Calculated properties

DFT-HSE06 predicts that trigonal TlPbNpCl6 in P-31c, trigonal has a calculated least direct gap of 3.70 eV.